HSE06 hybrid DFT run on alpha-Al2O3 (R-3c), Ga on Al's site next to interstitial Cu, charge +2, spin 1/2, about C1 symmetry, nucleus: O with 1 Cu at 1.90 Å, 3 Al at 1.90 to 2.09 Å and 1 Ga at 2.17 Å, 1.9 Å from the atom with the most spin finished: net p spin on the atom (in its PAW sphere) = 0.077 electrons
HSE06 hybrid DFT run on α-gallium nitride, P(N)–Li(Ga), charge +1, spin 1/2, about C1 symmetry, nucleus: N with 1 Li at 1.88 Å and 3 Ga at 1.89 to 1.91 Å, 2.94 Å from the atom with the most spin, mean of 2 alike (remark: this charge is never the stable one) finished: net p spin on the atom (in its PAW sphere) = 0.057 electrons
HSE06 hybrid DFT run on rutile tin dioxide, N(O)–Al(Sn), charge -1, spin 1/2, about C2v symmetry, nucleus: O with 3 Sn at 2.04 to 2.09 Å, 2.74 Å from the atom with the most spin finished: net p spin on the atom (in its PAW sphere) = -0.001 electrons
HSE06 hybrid DFT run on β-gallium oxide (#12), Zn(Ga)–Ge(Ga), charge +1, spin 1/2, on the Ga site with 4 O at a mean 1.84 Å and the Ga site with 4 O at a mean 1.84 Å, about C1 symmetry, nucleus: O with 3 Ga at 1.87 to 2.02 Å, 2.41 Å from the atom with the most spin finished: net p spin on the atom (in its PAW sphere) = 0.199 electrons
HSE06 hybrid DFT run on tetragonal strontium titanate, point defect Os(Ti), charge 0, spin 1, about C1 symmetry, nucleus: O with 1 Os at 1.94 Å, 1 Ti at 2.00 Å and 3 Sr at 2.68 to 2.78 Å, 1.94 Å from the atom with the most spin (remark: some of the distortion may be the host's own) finished: net p spin on the atom (in its PAW sphere) = 0.102 electrons
HSE06 hybrid DFT run on w-aluminum nitride, V(Al)–Ga(Al), charge -1, spin 1, about C1 symmetry, nucleus: N with 2 Al at 1.86 Å and 1 Ga at 1.92 Å, 3.53 Å from the atom with the most spin finished: net p spin on the atom (in its PAW sphere) = 0.512 electrons
HSE06 hybrid DFT run on alpha-quartz silica (#154), S(O)–Ge(Si), charge -1, spin 1/2, about C1 symmetry, nucleus: O with 2 Si at 1.61 Å, 3.42 Å from the atom with the most spin (remark: a lower, rearranged state exists) finished: net p spin on the atom (in its PAW sphere) = 0.003 electrons
HSE06 hybrid DFT run on rutile titanium dioxide, V(O)–Ga(Ti), charge +2, spin 1/2, about C1 symmetry, nucleus: Ti with 6 O at 1.80 to 2.18 Å, 2.18 Å from the atom with the most spin finished: net p spin on the atom (in its PAW sphere) = -0.003 electrons, net d spin on the atom (in its PAW sphere) = -0.011 electrons
HSE06 hybrid DFT run on monoclinic HfO2 (P21/c), Ag on Hf's site, charge +2, spin 1/2, about C1 symmetry, nucleus: O with 1 Ag at 2.02 Å and 2 Hf at 2.16 to 2.22 Å, 2.63 Å from the atom with the most spin finished: net p spin on the atom (in its PAW sphere) = 0.038 electrons
HSE06 hybrid DFT run on bixbyite indium oxide (#206), O(i)–Ga(In), charge +1, spin 1/2, on the In site with 6 O at a mean 2.19 Å, about C1 symmetry, nucleus: O with 1 O at 1.32 Å, 1 Ga at 2.01 Å and 1 In at 2.43 Å, part of the defect and with the most spin finished: net p spin on the atom (in its PAW sphere) = 0.477 electrons
HSE06 hybrid DFT run on HZO (#7), O(i)–W(Hf), polar orthorhombic phase, Hf and Zr in alternate (001) planes, charge +1, spin 1/2, about C1 symmetry, nucleus: O with 1 W at 1.95 Å, 1 O at 1.97 Å and 2 Zr at 2.31 to 2.53 Å, part of the defect and with the most spin (remark: this charge is never the stable one) finished: net p spin on the atom (in its PAW sphere) = 0.523 electrons
HSE06 hybrid DFT run on hexagonal boron nitride, B(N)–B(N), at the measured lattice, charge -1, spin 1/2, about Cs symmetry, nucleus: N with 3 B at 1.44 to 1.45 Å, 3.61 Å from the atom with the most spin, mean of 2 alike finished: net p spin on the atom (in its PAW sphere) = 0.004 electrons